Q: What does r2SCAN ΔSCF on r2SCAN+rVV10 geometries give for a C atom (bonded to 2 H, O and C) of intact adsorbed BuOH on bare W(110) (coverage 0.88 per nm²) (remark: not checked against measurements)?
A: The core-level C 1s binding-energy shift (relative to C bonded to 2 H, O and C in gaseous BuOH, after adding the adsorbate-free surface's work function) is -0.47 eV, the initial-state part of the C 1s shift (relative to C bonded to 2 H, O and C in gaseous BuOH, after adding the adsorbate-free surface's work function) is 1.87 eV and the final-state (screening) part of the C 1s shift (relative to C bonded to 2 H, O and C in gaseous BuOH, after adding the adsorbate-free surface's work function) is -2.34 eV.

Q: What does GGA-PBEsol give for zinc blende Al0.75Sc0.25N with La on 16.7% of the cation sites (stress-free, one quasi-random Al28Sc12La8N48 cell) (remark: not checked against measurements)?
A: The unit-cell parameter a is 4.665 Å.

Task: estimate the LC-ωPBE-D3(BJ)/SMD//B3LYP-D4 result for the reaction of SiF3–OSiH3 (model compound for SiO2) with HF and the H3O⁺ ion that cleaves the Si–O linkage in water (explicit solvation by 3 extra waters, 1 molar etchant in preassociated form, associative channel) (remark: this method missed its lab check).
Answer: G(product complex) − G(separated reactants) at 25 °C 32.4 kJ/mol

Task: estimate the r2SCAN-D4/SMD//B3LYP-D4 result for Si–Si bond cleavage by aqueous F⁻ at the (100)-like Si(OH)2-Si edge site of the H-terminated Si10 cage cluster (3 additional explicit water molecules, 1 M etchant, associative mechanism) (remark: this method missed its lab check).
Answer: G(product complex) − G(separated reactants) at 25 °C -60.8 kJ/mol

Task: estimate the scalar-relativistic r2SCAN result for a pair of neutral Cr and In atoms in vacuum (spin-polarized (unrestricted), lowest state found).
Answer: total spin squared ⟨S²⟩ at an interatomic distance of 0.6 Å 3.76, total spin squared ⟨S²⟩ at an interatomic distance of 0.7 Å 0.77, total spin squared ⟨S²⟩ at an interatomic distance of 0.8 Å 0.77, total spin squared ⟨S²⟩ at an interatomic distance of 0.9 Å 0.77, total spin squared ⟨S²⟩ at an interatomic distance of 1 Å 3.76 and total spin squared ⟨S²⟩ at an interatomic distance of 1.1 Å 3.76

Task: estimate the vdW-DF2 result for AlMe3 adsorbed on bare CoSi2(111), ending in a Si-Co-Si trilayer (molecular adsorption, coverage 0.91 nm⁻²) (remark: at best metastable, as a reacted form is lower in r2SCAN+rVV10).
Answer: shortest interfacial Al-Co bond, adsorbate Al to substrate Co 2.69 Å

Task: estimate the HSE06 + transition-state theory with a kT/h prefactor result for a regular Ge-Ge bond near the nitrided GeO2/Ge(001) interface (1.1 Å into the Ge from interface 2, total charge 0, reaction: Ge-Ge + H2 → Ge-H + H-Ge) (remark: one path at one site in one model; not checked against measurements).
Answer: log10 of the forward rate constant (s⁻¹) from the ZPE-corrected barrier at 125 °C -20.0, log10 of the forward rate constant (s⁻¹) from the ZPE-corrected barrier at 400 °C -6.3, log10(k_reverse [s⁻¹]) at 125 °C, incl. ZPE -9.0 and log10(k_reverse [s⁻¹]) at 400 °C, incl. ZPE 0.2

Q: What does PBEsol on HSE06 geometries give for a substitutional cobalt impurity at the gallium site in GaInO4Zn (space group P2/m) (Ga and Zn ordered in rows, charge 0, spin 2, about Cs symmetry, nucleus: O with 1 Co at 1.91 Å, 2 Zn at 1.98 Å and 1 Ga at 2.10 Å, 1.91 Å from the atom with the most spin)?
A: The isotropic part of the ¹⁷O hyperfine tensor is -14.2 MHz, the anisotropic part b of the ¹⁷O hyperfine interaction (A∥ = a_iso + 2b) is -4.08 MHz, the nuclear quadrupole coupling constant of ¹⁷O is 2.58 MHz and the local spin population from Voronoi analysis is 0.195 electrons.